Crystal	Space group	Theory	Remark	Eb (lowest direct exciton) [eV]	Energy of the first bright exciton [eV]	Refractive index at λ = 589 nm from the Bethe–Salpeter equation
In₂LaNaCl₆	R3, no. 146	G0W0+BSE	doubtful	1.231	5.429	1.799